Simulation summary

We ran r2SCAN+rVV10 on the orthorhombic HgSnBi2 (011) surface (space group Pmmn) and found that its surface energy is 0.51 J/m².